First-principles data

CdSnSe2 in P4mm
functional: rVV10
remark: doubtful
density of states within about 0.2 eV of the Fermi level: 0.202 states/eV per atom

SnReS3Se in P3m1, No. 156
functional: PBE+D3(BJ)
density of states within about 0.2 eV of the Fermi level: 0.493 states/eV per atom

Si2SeCTe5 in P3m1, No. 156
functional: optB88-vdW
density of states within about 0.2 eV of the Fermi level: 0.117 states/eV per atom

AlBNSb in P3m1
functional: LDA
remark: doubtful
density of states within about 0.2 eV of the Fermi level: 0.210 states/eV per atom

In2AsSb in P-4m2, No. 115
functional: PBEsol
density of states within about 0.2 eV of the Fermi level: 0.409 states/eV per atom

B2 VRu in Pm-3m, +1% biaxial strain in the (001) plane
functional: WC
density of states within about 0.2 eV of the Fermi level: 1.512 states/eV per atom
mean Fermi velocity: 3.164 10⁵ m/s

B2 AlPt in Pm-3m, No. 221
functional: PBE
density of states within about 0.2 eV of the Fermi level: 0.340 states/eV per atom

Pt2Ir2GeSi3 in Pm, No. 6, using the Pt2Ni2GeSi3 cell parameters
functional: PW91
density of states within about 0.2 eV of the Fermi level: 0.159 states/eV per atom